{"formula": "reaction CuI* → Cu* + I* on Al/Cu-terminated θ-CuAl2(101)", "xc": "RPBE//rev-vdW-DF2", "remark": "this method puts whole depositions too far uphill", "reaction energy relative to isolated adsorbed species, without coadsorbate interactions [eV]": -0.14}
{"formula": "chlorinated α-Al₂O₃ (0001) surface with 5.1 terminal Cl and 5.1 bridging OH groups per square nanometre", "case": "reaction O-H* + SiH(NMe2)3 → O-SiH(NMe2)2* + HNMe2 (first ligand exchange), 1.37 nm² supercell", "xc": "ωB97M-V//r2SCAN+rVV10", "remark": "r2SCAN+rVV10 missed its lab check on barriers; the path ends above the lowest product, and the step's own rise may be far lower", "overall activation energy, largest rise from any state to a later one, with desorption included [eV]": 2.88}
{"formula": "rock-salt magnesium monoxide", "case": "substitutional Ni impurity at the Mg site (NiMg), charge +1, spin 1/2, about D4h symmetry, nucleus: Mg with 6 O at 2.08 to 2.11 Å, 4.23 Å from the atom with the most spin, mean of 2 alike", "xc": "PBEsol on HSE06 geometries", "remark": "the isotropic part lacks core polarization", "A_iso(²⁵Mg) [MHz]": -2.82, "anisotropic ²⁵Mg hyperfine coupling constant b (A∥ = a + 2b) [MHz]": -0.40}
{"formula": "amorphous InGaZnO₄ bearing OH, reconstructed and then loaded with 6.9 HCl per square nanometre", "case": "recoil ejection of ZnCl2 from the surface, 1.16 nm² cell, 0 K, one simulation of a 2.843 eV kick along the outward normal to the whole ZnCl₂ unit, which is anchored by 2 Zn-Cl bonds and whose Zn sits 2.13 Å below the top atom", "xc": "r2SCAN molecular dynamics", "remark": "may be off, as the trajectory didn't conserve energy well; a learned potential made the glass", "ΔE_pot(t = 26.8 fs) [eV]": 0.39, "ΔE_pot(t = 55.3 fs) [eV]": 1.04, "ΔE_pot(t = 92.8 fs) [eV]": 1.58, "ΔE_pot(t = 140.8 fs) [eV]": 1.89, "ΔE_pot(t = 202.3 fs) [eV]": 1.81, "ΔE_pot(t = 271.3 fs) [eV]": 1.93}
{"formula": "bare Pt(111)", "case": "C atom (in C6H18HfN3; bonded to 3 H and N; one of 6 alike) of the adsorbed product of the step Hf(NMe2)4 → Hf(NMe2)3* + NMe2*, coverage 0.94 per nm²", "xc": "PBEsol ΔSCF on r2SCAN+rVV10 geometries", "remark": "not checked against measurements; the program warned about the relaxation's electronic state; the product may have lower forms; the hole is probably overscreened in this small cell; a charge-transfer final state, so the main line may lie higher", "core-level C 1s binding-energy shift (relative to C bonded to 3 H and N in gaseous Hf(NMe2)4, a mean over 8 such atoms, after adding the adsorbate-free surface's work function) [eV]": 0.56}
{"formula": "SiH₃N(CH₃)₂ on (010)-oriented NiSi with a mixed Ni/Si terminating layer (crystal axes chosen so that b < a < c)", "xc": "rev-vdW-DF2", "remark": "some starts fell apart, so it may be short-lived", "longest silicon-hydrogen bond length in the adsorbate [Å]": 1.86}
{"formula": "amorphous In-Ga-Zn oxide (In:Ga:Zn = 5:1:6)", "case": "O atom (of a hydroxyl; neighbours Zn at 2.07 Å (which has 4 O), In at 2.22 Å (6 O), In at 2.35 Å (6 O); H at 1.016 Å; 1.02 Å from the defect) at interstitial H (charge -1; as a hydroxyl; nearest metals Zn at 2.2 Å, Zn at 2.4 Å, In at 2.5 Å, Zn at 2.7 Å and In at 2.7 Å)", "xc": "HSE06 on r2SCAN geometries", "remark": "such values missed their lab check; a learned potential made the glass; it may ionize in a larger cell; metals trap two of the electrons, and in HSE06 such forms are almost never as stable as charge +1", "NQCC C_Q for ¹⁷O [MHz]": 3.53, "ηQ": 0.66}
{"formula": "aqueous cleavage of the Si-H bond of SiH(CH3)2-H (a cluster model of hydrogen-rich SiC or SiCO) by F⁻", "case": "3 added explicit waters, c(etchant) = 1 mol/L, along the associative path", "xc": "PBE0-D3(BJ)/SMD//B3LYP-D4", "remark": "this method missed its lab check; the change with temperature is unreliable", "log10 of the pseudo-first-order Eyring rate constant per bond in s⁻¹ at 80 °C and 1 mol/L etchant": -3.2}